- trigonal MnCo3Ga2 (10-10) surface [P-3m1], top layer MnCo2Ga, then Co2Ga2: r²SCAN work function 4.47 eV
- tetragonal BaMg4Sn2 (211) surface [P4_2/mnm], top layer Mg, then MgSn: r²SCAN work function 3.46 eV
- hexagonal ZrFe6P4 (10-10) surface [P-6m2], top layer half a plane of Fe, then 2 P: r²SCAN work function 4.01 eV
- SrMnRuAs2 [I-4m2], (103) surface, ending in half a plane of Mn over Ru: r²SCAN work function 3.46 eV
- ThMoB4 [Cmmm], (001) surface, ending in 4 B over ThMo: r²SCAN work function 5.97 eV
- orthorhombic Ca2RhPtZn (110) surface [Imm2], top layer half a plane of Zn, then Ca: r²SCAN work function 3.01 eV
- cubic NbCoRuZn (100) surface [F-43m], top layer CoRu, then NbZn: r²SCAN work function 4.29 eV
- rhombohedral Ca2Pd3Al (10-11) surface [R-3m], top layer Ca, then Pd2Al: r²SCAN work function 2.14 eV
- cubic Laves phase LuFe2 (111) surface, top layer Fe, then Lu: r²SCAN work function 3.39 eV
- cubic Dy4MgRh (100) surface [F-43m], top layer 4 Dy, then Dy and 2 Mg: r²SCAN work function 2.92 eV
- trigonal MnFeGe (0001) surface [P-3m1], top layer Ge, then Fe: r²SCAN work function 4.60 eV
- Ba3InGaSn2 [Imm2], (011) surface, ending in Ba over Ba and Sn: r²SCAN work function 2.44 eV
- Cu2RuO5 [C2/m], (11-1) surface, ending in O over half a plane of Cu and O: r²SCAN work function 5.65 eV
- monoclinic SrVOSe2 (001) surface [C2/m], top layer SrSe, then O: r²SCAN work function 3.77 eV
- tetragonal BaLa5Te8 (100) surface [I-4], top layer half a plane of Te, then BaLa: r2SCAN+rVV10 work function 2.83 eV
- cubic Co2ZnGe (111) surface [Fm-3m], top layer half a plane of Co, then Ge: r²SCAN work function 4.35 eV